- Ta in Im-3m, (9 9 -2) free surface, non-reconstructed, misoriented from the (110) plane: r2SCAN+rVV10 on rescaled PBEsol geometries (remark: not checked against measurements) surface energy 3.0 J/m2
- vacuum-separated HfO2 (001) slab containing 6 cation planes and constructed from the non-centrosymmetric orthorhombic structure (space group Pca2_1), unpassivated film, in-plane lattice biaxially strained by -3%, c is the polar axis, surface names follow its pre-relaxation polarization: r2SCAN+rVV10 (remark: not checked against measurements; the film left that phase as it relaxed, and what it became depends on the search) excess stress per face along the cell's 4.86 Å edge (positive if tensile) 7.90 N/m, excess stress per face perpendicular to the cell's 4.86 Å edge (positive if tensile) 13.80 N/m, magnitude of the shear excess stress per face along the cell's 4.86 Å edge 1.60 N/m
- ion-pair production in the gas phase (e + AlH2I → AlH2⁺ + I⁻ + e): r2SCAN-D4//ωB97X-D3(BJ) (remark: not checked against measurements) thermochemical threshold energy at 0 K 7.83 eV
- clean (0001) surface of ruthenium, reaction Hf(NEtMe)4 → C12H31HfN4* + H* (by C-H scission; Hf(NEtMe)4 = tetrakis(ethylmethylamido)hafnium) at a full inhibitor layer of (dimethylamino)trimethylsilane (bound by SiMe3(NMe2) → SiC5H14N* + ½ H2; 1.9 per nm²), supercell area 1.57 nm², p_gas = 10 Pa: transition-state theory on rev-vdW-DF2//r2SCAN+rVV10 (remark: not checked against measurements; an unconfirmed saddle; the inhibitors move aside, over an unknown barrier; with estimated vibrations) Arrhenius activation energy of the reaction from the adsorbed state (250 °C) 0.64 eV, log10 of the rate constant of the reaction from the adsorbed state in s⁻¹ (250 °C) 3.6, log10 of the reverse rate constant in s⁻¹ (250 °C) 5.5, log10 of the reaction probability per collision (250 °C) -12.1
- cleavage of the Si–N bond by aqueous F⁻ in the Si(CH2SiH3)(OH)2-NHSiH3 cluster model of SiCN, 3 added explicit waters, c(etchant) = 1 mol/L, along the associative path: B3LYP-D4/C-PCM (remark: this method missed its lab check; ωB97M-V's Si-N barriers are far below those from measured etch rates) Gibbs energy rise at 25 °C (between the two points that set ωB97M-V's barrier) 92.8 kJ/mol
- Ir(132) surface in Fm-3m, non-reconstructed, misoriented from the (111) plane: RPBE on rescaled PBEsol geometries (remark: not checked against measurements) work function 4.9 eV; vs observed: Ir (fcc (A1), Fm-3m): work function = 5.4 eV
- gas-phase dissociation LuMe → Lu + CH3: PBE0-D3(BJ)//ωB97X-D3(BJ) (remark: not checked against measurements; an atom's spin-orbit lowering may be too small) bond dissociation energy at 0 K 3.10 eV
- oxidation by aqueous H2O2 of the Si–H bond in SiGe modeled as a Si(GeH3)(SiH3)(OH)–H cluster, 3 further explicit waters, etchant at 1 mol/L, a second alternative to the lowest path found, one-step oxidation: ωB97M-V/SMD//B3LYP-D4 (remark: this method missed its lab check; probably too high, as this functional overestimates saddles with a long O-O bond) Gibbs energy barrier at 25 °C (largest rise from the reactants or any minimum reached first) 162.7 kJ/mol